[r²SCAN] VMoNi₄ (Pmmn): cell parameter a = 3.603 angstrom, b lattice parameter = 7.579 angstrom, unit-cell edge length c = 5.078 angstrom, mass per unit volume = 9.140 g/cc, mean nearest-neighbour distance = 2.507 angstrom